## amorphous InGaO_x (In/Ga = 3/1), O atom (bonded to 4 In; to 3 In without the defect; 3.26 Å from the defect) at an O vacancy with one H 3.6 Å away (charge -1; as H on metal; the missing O was bonded to 3 In and 1 Ga; the metals nearest to the vacant site are Ga at 1.3 Å, In at 1.7 Å, In at 2.6 Å, In at 2.6 Å and In at 3.7 Å)
LAK on r2SCAN geometries results
remark: such values missed their lab check; a learned potential made the glass; metals trap two of the electrons, and in HSE06 such forms are almost never as stable as charge +1
quadrupole coupling C_Q of ¹⁷O: -2.75 MHz

## amorphous InZnO_x (In/Zn = 2/1), O atom (bonded to 3 In and 1 Zn; 2.77 Å from the defect) at interstitial H (charge -1; as H on metal; nearest metals In at 1.8 Å, In at 2.0 Å, Zn at 2.9 Å, Zn at 3.1 Å and In at 3.4 Å)
LAK on r2SCAN geometries results
remark: such values missed their lab check; a learned potential made the glass; usually not the lowest form at this charge
quadrupole coupling C_Q of ¹⁷O: 1.42 MHz

## amorphous InGaZnO_x (In/Ga/Zn molar ratio 2/1/1), O atom (bonded to 2 In and 2 Zn; 2.58 Å from the defect) at an O vacancy holding one H (charge -1; as H on metal; the missing O was bonded to 3 In and 1 Zn; nearest metals In at 1.8 Å, In at 2.1 Å, Zn at 2.2 Å, In at 2.3 Å and Ga at 3.2 Å)
r²SCAN results
remark: such values missed their lab check; a learned potential made the glass; it may ionize in a larger cell; metals trap two of the electrons, and in HSE06 such forms are almost never as stable as charge +1
quadrupole coupling C_Q of ¹⁷O: -2.70 MHz
field-gradient asymmetry η: 0.84

## amorphous InGaO_x (In/Ga = 1/1), O atom (bonded to 2 In and 1 Ga; to 3 In and 1 Ga without the defect; 2.53 Å from the defect) at an O vacancy holding one H (charge +1; as H on metal; the missing O was bonded to 3 In and 1 Ga; nearest metals In at 2.5 Å, In at 2.5 Å, In at 2.7 Å, Ga at 2.7 Å and In at 3.0 Å)
r²SCAN results
remark: such values missed their lab check; a learned potential made the glass; includes a lasting rearrangement of the glass
quadrupole coupling C_Q of ¹⁷O: 3.61 MHz
field-gradient asymmetry η: 0.29